Q: What does r²SCAN+rVV10 give for a Pca2_1 Hf0.5Zr0.5O2 (111) slab in vacuum (5 cation layers) (polar axis c, Hf and Zr in alternate planes, at -3% biaxial strain, with 1 × (OH⁻ added on the positive face and H⁺ added on the negative face) per 43 Å² cell) (remark: not checked against measurements)?
A: The polar displacement at the film centre normalised to bulk, projected on the bulk polarisation direction is 101 %, the magnitude of the cation off-centring relative to the anions, parallel to the surface, at the centre of the film is 0.248 Å and the cation off-centring towards the positive face, measured relative to the anions at the film centre is 0.193 Å.

Q: What does r²SCAN+rVV10 give for a free-standing (011) film of 8 cation layers cut from polar orthorhombic (Pca21) ZrO2 (polar axis c, with 1 × (F⁻ added on the positive face and H⁺ added on the negative face) per 38 Å² cell) (remark: not checked against measurements)?
A: The polar displacement at the film centre normalised to bulk, projected on the bulk polarisation direction is 106 %, the magnitude of the cation off-centring relative to the anions, parallel to the surface, at the centre of the film is 0.217 Å and the cation off-centring towards the positive face, measured relative to the anions at the film centre is 0.218 Å.

Q: What does r²SCAN+rVV10 give for a Pca2_1 HfO2 (011) slab in vacuum (8 cation layers) (polarization axis c, -3% applied biaxial strain, 1 OH⁻ bound to the positively poled surface and as many H⁺ to the negatively poled one per 35 Å² cell) (remark: not checked against measurements; it may have no barrier to the lower form; only metastable)?
A: The polar displacement at the film centre normalised to bulk, projected on the bulk polarisation direction is 105 %, the magnitude of the cation off-centring relative to the anions, parallel to the surface, at the centre of the film is 0.215 Å and the cation off-centring towards the positive face, measured relative to the anions at the film centre is 0.236 Å.